formula  space group  system  functional  density of states within about 0.2 eV of the Fermi level [states/eV per atom]
TiPdZn₆  C2/m, monoclinic  on the lattice of TiPdAu6  DFT (r2SCAN)  0.639